- AlMe2(OiPr) adsorbed on fluorinated monoclinic ZrO2(-111), with 18.0 F per nm², molecular adsorption, coverage 0.75 nm⁻²: ωB97M-V//r2SCAN+rVV10 (remark: not checked against measurements; counts from the monomer, though the vapour can be largely dimers; the surface is metastable, as it has a lower form; a bond of the surface opens) adsorption energy, negative when adsorption is favourable -2.18 eV